Q: What does PET-OMat-S (machine-learned potential) give for a neutral vacancy on the Sb sublattice (V_Sb) in ordered Ba₀.₅Sr₀.₅AgSb (space group P3̄m1, #164) (24-atom supercell, referenced to the pure elements)?
A: The energy of formation is 2.6 eV.

Q: What does optB88-vdW give for a neutral Li antisite on the Zr site (Li_Zr) (site 2 of 2) in LiZr₃ (space group I4/mmm, #139) (32-atom host supercell, Zr-rich regime) (remark: doubtful: it includes the strain energy of another functional's geometry)?
A: The energy of formation is 0.3 eV.

Q: What does r2SCAN meta-GGA give for a neutral vacancy on the Mo sublattice (V_Mo) (next to 2 Al, 4 Mo and 2 Ti) in TiMo₆Al (space group C2/m, #12) (24-atom supercell, referenced to the pure elements)?
A: The energy of formation is 2.9 eV.

Task: estimate the vdW-DF-C09 result for a neutral Ga antisite on the Al site (Ga_Al) in Ru₃GaAl₂ (space group Cmmm, #65) (24-atom supercell, referenced to the pure elements) (remark: doubtful: it includes the strain energy of another functional's geometry).
Answer: energy of formation 0.7 eV

Q: What does r2SCAN meta-GGA give for a neutral vacancy on the Cu sublattice (V_Cu) in TiNi₄Cu (space group F4̄3m, #216) (24-atom supercell, referenced to the pure elements)?
A: The energy of formation is 1.9 eV.

Q: What does HSE06 hybrid DFT give for a neutral Si vacancy (site 5 of 6) in GeSi6C6Sn (space group Cm) (28-atom cell, from the pure elements) (remark: doubtful: it includes the strain energy of another functional's geometry)?
A: The energy of formation is 0.8 eV.

Task: estimate the DFT (PBEsol) result for a neutral Al-on-Zr antisite in Sc2ZrAl6 (space group P6/mmm) (54-atom cell, from the pure elements).
Answer: energy of formation 1.5 eV

Q: What does DFT (PBEsol) give for a neutral vacancy on the Sc sublattice (V_Sc) in Sc₂CuAl (space group P4/mmm, #123) (32-atom supercell, referenced to the pure elements) (remark: doubtful)?
A: The energy of formation is 1.8 eV.